Simulation summary

compound  space group  system  theory  result  experimental value
CsCl-type MnRh  -  -  MS2  mean density of states in a window of roughly ±0.2 eV centred on E$_F$ 0.674 states/eV per atom; avg. Fermi velocity v$_F$ 4.520 10⁵ m/s; near-E$_F$ spin polarization 79.32 %; largest atomic spin magnetic moment 3.501 μB  MnRh (tetragonal CuAu (L1_0) type, P4/mmm): ordered moment 2.3 μB (for Mn, 77 K, neutron diffraction)
Cs2H2FI3  Fmm2  -  HSE06 hybrid DFT  calculated smallest direct gap 4.376 eV  -
Li2HfI6  P-31m  -  r2SCAN+D3(BJ)  formation energy from the elements -1.46 eV atom⁻¹  -
Ti$_2$IrSi$_3$  P4/mmm  on the lattice of Ru2IrSi3  DFT-LDA  mean density of states in a window of roughly ±0.2 eV centred on E$_F$ 0.890 states/eV per atom  -